Q: What does r2SCAN+rVV10 give for Sn-Mg-O glass (cation ratio Sn:Mg = 76:24) (remark: a learned potential made the glass)?
A: The mean Born charge of Mg is 2.16 e, the mean Born charge of O is -2.03 e and the mean Born charge of Sn is 4.02 e.

Q: What does r2SCAN+rVV10 give for Te-In-Sb-Se glass (17 at.% In, 12 at.% Sb and 8 at.% Se, balance Te) (remark: a learned potential made the glass)?
A: The mean Born charge of In is 3.10 e, the mean Born charge of Sb is 3.56 e, the mean Born charge of Se is -2.72 e and the mean Born charge of Te is -1.16 e.

Q: What does r2SCAN+rVV10 give for silicon zirconium boron oxide glass (Si$_{0.75}$Zr$_{0.17}$B$_{0.08}$O$_{1.96}$) (remark: a learned potential made the glass; the cells have voids)?
A: The mean Born charge of B is 2.32 e, the mean Born charge of O is -1.74 e, the mean Born charge of Si is 3.33 e and the mean Born charge of Zr is 4.23 e.

Task: estimate the r2SCAN+rVV10 result for aluminum titanium silicon lanthanum oxide glass (Al$_{0.44}$Ti$_{0.33}$Si$_{0.17}$La$_{0.06}$O$_{1.75}$) (remark: a learned potential made the glass).
Answer: mean Born charge of Al 3.01 e, mean Born charge of La 4.21 e, mean Born charge of O -2.06 e, mean Born charge of Si 3.43 e and mean Born charge of Ti 4.38 e

Q: What does r2SCAN+rVV10 give for aluminum titanium hafnium oxide glass (Al$_{0.45}$Ti$_{0.3}$Hf$_{0.25}$O$_{1.775}$) (remark: a learned potential made the glass)?
A: The mean Born charge of Al is 3.04 e, the mean Born charge of Hf is 4.93 e, the mean Born charge of O is -2.24 e and the mean Born charge of Ti is 4.54 e.

Task: estimate the r2SCAN+rVV10 result for S-As-In glass (27 at.% As and 15 at.% In, balance S) (remark: a learned potential made the glass).
Answer: mean Born charge of As 1.87 e, mean Born charge of In 3.22 e and mean Born charge of S -1.71 e

Q: What does r2SCAN+rVV10 give for silicon lithium boron oxide glass (Si$_{0.61}$Li$_{0.25}$B$_{0.14}$O$_{1.555}$) (remark: a learned potential made the glass)?
A: The mean Born charge of B is 2.25 e, the mean Born charge of Li is 1.05 e, the mean Born charge of O is -1.61 e and the mean Born charge of Si is 3.17 e.

Task: estimate the r2SCAN+rVV10 result for amorphous Si77K14Mg9 oxide (remark: a learned potential made the glass; the cells have voids).
Answer: mean Born charge of K 1.18 e, mean Born charge of Mg 1.94 e, mean Born charge of O -1.61 e and mean Born charge of Si 3.12 e

Task: estimate the r2SCAN+rVV10 result for hafnium niobium aluminum lanthanum oxide glass (Hf$_{0.52}$Nb$_{0.23}$Al$_{0.14}$La$_{0.11}$O$_{1.99}$) (remark: a learned potential made the glass).
Answer: mean Born charge of Al 3.13 e, mean Born charge of Hf 4.98 e, mean Born charge of La 4.38 e, mean Born charge of Nb 5.67 e and mean Born charge of O -2.42 e

Q: What does r2SCAN+rVV10 give for indium silicon germanium oxide glass (In$_{0.72}$Si$_{0.22}$Ge$_{0.06}$O$_{1.64}$) (remark: a learned potential made the glass)?
A: The mean Born charge of Ge is 3.33 e, the mean Born charge of In is 3.25 e, the mean Born charge of O is -1.98 e and the mean Born charge of Si is 3.23 e.

Task: estimate the r2SCAN+rVV10 result for tantalum gallium niobium oxide glass (Ta$_{0.52}$Ga$_{0.35}$Nb$_{0.13}$O$_{2.15}$) (remark: a learned potential made the glass).
Answer: mean Born charge of Ga 3.32 e, mean Born charge of Nb 5.80 e, mean Born charge of O -2.29 e and mean Born charge of Ta 5.77 e

Q: What does r2SCAN+rVV10 give for lanthanum tellurium oxide glass (La$_{0.31}$Te$_{0.69}$O$_{1.845}$) (remark: a learned potential made the glass)?
A: The mean Born charge of La is 4.35 e, the mean Born charge of O is -2.15 e and the mean Born charge of Te is 3.79 e.

Task: estimate the r2SCAN+rVV10 result for (In$_{0.95}$Al$_{0.05}$)$_{2}$O$_{3}$ glass (remark: a learned potential made the glass).
Answer: mean Born charge of Al 2.84 e, mean Born charge of In 3.25 e and mean Born charge of O -2.15 e

Task: estimate the r2SCAN+rVV10 result for Se-Ge-S glass (25 at.% Ge and 5 at.% S, balance Se) (remark: a learned potential made the glass).
Answer: mean Born charge of Ge 2.34 e, mean Born charge of S -1.42 e and mean Born charge of Se -0.73 e

Task: estimate the r2SCAN+rVV10 result for Si$_{0.433}$C$_{0.567}$:H glass (33 at.% H, mass density 2.379 g cm⁻³) (remark: a learned potential made the glass).
Answer: mean Born charge of C -1.85 e, mean Born charge of H -0.09 e and mean Born charge of Si 2.47 e

Q: What does r2SCAN+rVV10 give for amorphous Sb17Ge13Te59Se11 (remark: a learned potential made the glass)?
A: The mean Born charge of Ge is 2.43 e, the mean Born charge of Sb is 3.53 e, the mean Born charge of Se is -2.34 e and the mean Born charge of Te is -1.17 e.

Q: What does r2SCAN+rVV10 give for amorphous Si72Y28 oxynitride with 52% N (remark: a learned potential made the glass)?
A: The mean Born charge of N is -2.42 e, the mean Born charge of O is -2.10 e, the mean Born charge of Si is 3.20 e and the mean Born charge of Y is 3.71 e.

Q: What does r2SCAN+rVV10 give for zinc indium tin tungsten oxide glass (Zn$_{0.41}$In$_{0.28}$Sn$_{0.24}$W$_{0.07}$O$_{1.52}$) (remark: a learned potential made the glass)?
A: The mean Born charge of In is 3.30 e, the mean Born charge of O is -2.07 e, the mean Born charge of Sn is 3.98 e, the mean Born charge of W is 5.41 e and the mean Born charge of Zn is 2.18 e.

Task: estimate the r2SCAN+rVV10 result for niobium aluminum titanium germanium oxide glass (Nb$_{0.33}$Al$_{0.29}$Ti$_{0.2}$Ge$_{0.18}$O$_{2.02}$) (remark: a learned potential made the glass).
Answer: mean Born charge of Al 3.18 e, mean Born charge of Ge 3.82 e, mean Born charge of Nb 5.63 e, mean Born charge of O -2.18 e and mean Born charge of Ti 4.70 e

Q: What does r2SCAN+rVV10 give for amorphous Al46Ba20Mg19Si15 oxynitride with 16% N (remark: a learned potential made the glass)?
A: The mean Born charge of Al is 2.54 e, the mean Born charge of Ba is 2.65 e, the mean Born charge of Mg is 1.97 e, the mean Born charge of N is -2.17 e, the mean Born charge of O is -1.93 e and the mean Born charge of Si is 2.95 e.

Task: estimate the r2SCAN+rVV10 result for Al-La-Ti-O glass (cation ratio Al:La:Ti = 79:16:5) (remark: a learned potential made the glass).
Answer: mean Born charge of Al 2.80 e, mean Born charge of La 4.01 e, mean Born charge of O -2.00 e and mean Born charge of Ti 4.03 e

Q: What does r2SCAN+rVV10 give for As$_{2}$S$_{3}$ glass (remark: a learned potential made the glass)?
A: The mean Born charge of As is 1.99 e and the mean Born charge of S is -1.33 e.

Task: estimate the r2SCAN+rVV10 result for amorphous La48Hf44Zr8 oxide (remark: a learned potential made the glass).
Answer: mean Born charge of Hf 4.81 e, mean Born charge of La 4.16 e, mean Born charge of O -2.56 e and mean Born charge of Zr 4.80 e

Task: estimate the r2SCAN+rVV10 result for amorphous In80Hf20 oxide (remark: a learned potential made the glass).
Answer: mean Born charge of Hf 4.86 e, mean Born charge of In 3.29 e and mean Born charge of O -2.25 e

Task: estimate the r2SCAN+rVV10 result for Si$_{0.054}$B$_{0.652}$N$_{0.293}$:H glass (8 at.% H, mass density 2.475 g cm⁻³) (remark: a learned potential made the glass).
Answer: mean Born charge of B 0.84 e, mean Born charge of H -0.17 e, mean Born charge of N -2.41 e and mean Born charge of Si 2.89 e

Q: What does r2SCAN+rVV10 give for Te-Sb glass (39 at.% Sb, balance Te) (remark: a learned potential made the glass)?
A: The mean Born charge of Sb is 3.44 e and the mean Born charge of Te is -2.22 e.

Q: What does r2SCAN+rVV10 give for an amorphous solid of 35.0% As, 65.0% Se by atoms (remark: a learned potential made the glass)?
A: The mean Born charge of As is 1.78 e and the mean Born charge of Se is -0.96 e.

Task: estimate the r2SCAN+rVV10 result for Si$_{25.7}$Mg$_{8.6}$B$_{3}$O$_{59.7}$N$_{3.1}$ glass (remark: a learned potential made the glass).
Answer: mean Born charge of B 2.19 e, mean Born charge of Mg 2.01 e, mean Born charge of N -1.94 e, mean Born charge of O -1.66 e and mean Born charge of Si 3.18 e

Task: estimate the r2SCAN+rVV10 result for B$_{0.6}$N$_{0.4}$:H glass (5 at.% H, mass density 3.420 g cm⁻³) (remark: a learned potential made the glass; the glass is under strong stress).
Answer: mean Born charge of B 1.42 e, mean Born charge of H -0.07 e and mean Born charge of N -2.13 e

Q: What does r2SCAN+rVV10 give for amorphous Hf57Sr43 oxide (remark: a learned potential made the glass)?
A: The mean Born charge of Hf is 4.54 e, the mean Born charge of O is -2.34 e and the mean Born charge of Sr is 2.53 e.

Task: estimate the r2SCAN+rVV10 result for HZO glass (Hf:Zr = 95:5) (remark: a learned potential made the glass).
Answer: mean Born charge of Hf 5.00 e, mean Born charge of O -2.50 e and mean Born charge of Zr 5.08 e

Task: estimate the r2SCAN+rVV10 result for ITO glass (Sn:In = 62:38) (remark: a learned potential made the glass).
Answer: mean Born charge of In 3.37 e, mean Born charge of O -2.10 e and mean Born charge of Sn 4.09 e